Task: estimate the HISS+SOC result for the (010) ordered PbS0.75Se0.25 surface (space group P21/m) (6.3 Å slab).
Answer: calculated minimum vertical band gap 1.521 eV